Calculated properties

At the r²SCAN molecular dynamics level, the recoil ejection of SiCl3 from the surface of chlorine-modified silicon (100) (starting surface: clean, p(2×2) asymmetric dimers, amount added: 10.2 atoms/nm²) (kick along the outward normal to the group SiCl3 as a whole, which has 1 Si-Si bond to the surface and whose Si lies 1.03 Å below the highest atom, 1.18 nm² cell at 0 K) (remark: not checked against measurements) shows an estimated asymptotic outward kinetic energy of SiCl3 for an initial recoil energy of 3.347 eV of 0.08 eV, an estimated asymptotic outward kinetic energy of SiCl3 for an initial recoil energy of 3.579 eV of 0.28 eV and an estimated asymptotic outward kinetic energy of SiCl3 for an initial recoil energy of 3.929 eV of 0.60 eV.